Ta4SnC2P in P-6m2 / MACE-MPA-0 (machine-learned potential) / K_0 220 GPa
Nb2Zr2CN in P2/m, No. 10 / DFT-PBEsol / K_0 193 GPa
SrScAg2 in P4/mmm / DFT-PBEsol / K_0 53 GPa
NbTlNa2O4 in I-42m, No. 121 / GAM / K_0 37 GPa
LuSbO3 in R3m, No. 160 / DFT-PBEsol / K_0 76 GPa
Ba4Mg in I4/m / PET-OMat-S (machine-learned potential) / K_0 9 GPa
MoV2Ti in Fm-3m, No. 225 / PET-OMAD-S (machine-learned potential) / K_0 166 GPa
RhScS in F-43m, No. 216 / DFT (LDA) / K_0 145 GPa
Cu3Ba2S5 in Cmmm, No. 65 / DFT-r2SCAN / K_0 48 GPa
AuLa2 in P-3m1, No. 164 / DFT-PBEsol / K_0 32 GPa
InCr2 in I4/mmm, No. 139 / DFT-PBEsol / K_0 176 GPa
Sc3Na2RbS6 in Cm, No. 8 / HSE12 / K_0 53 GPa
SnKFI2 in P2_1/m, No. 11 / rVV10 / K_0 17 GPa
RuV2Ti2 in R-3m, No. 166 / DFT-PBEsol / K_0 180 GPa
PbY2CdO6 in R3, No. 146 / DFT-PBEsol / K_0 132 GPa
CrAg5 in Cmmm / PET-OMat-S (machine-learned potential) / K_0 79 GPa
chalcopyrite TlCuSe2 / DFT-PBEsol / K_0 56 GPa
V2ZnN in P63/mmc / MACE-MPA-0 (machine-learned potential) / K_0 172 GPa
ThCdF6 in Fm-3m, No. 225 / DFT-PBEsol / K_0 65 GPa
FeCaOS in Cmc2_1, No. 36 / MACE-MPA-0 (machine-learned potential) (remark: doubtful: it relaxed to a cell whose proportions differ from the given one's by over 8%) / K_0 61 GPa
CuCNTe in R3m / DFT-PBEsol / K_0 42 GPa
Mo2Ge3 in I4/mmm, No. 139 / PET-OMat-S (machine-learned potential) / K_0 161 GPa
ZnBr3 in C2, No. 5 / HSE12 / K_0 4 GPa
Y2SeS2 in C2/c, No. 15 / DFT-PBEsol / K_0 55 GPa
Al2SeSH2 in P1, No. 1 / BEEF-vdW / K_0 16 GPa
Al2IrNb in P4/mmm, No. 123 / DFT-PBEsol / K_0 189 GPa
Zn6Cu2Ag2LuLa in Imm2, No. 44 / DFT-PBEsol / K_0 99 GPa
Ga2ZnSeS3 in Cm, No. 8 / HISS+SOC / K_0 53 GPa
KBSiS4 in I-4 / DFT-PBEsol / K_0 42 GPa
Ti3RhZn2 in P4mm / PET-OMat-S (machine-learned potential) / K_0 119 GPa
Mo6Ta2W in P-31m, No. 162 / DFT-PBEsol / K_0 270 GPa
Ag2SrTe2 in I4/mmm, No. 139 / PET-OMAD-S (machine-learned potential) / K_0 50 GPa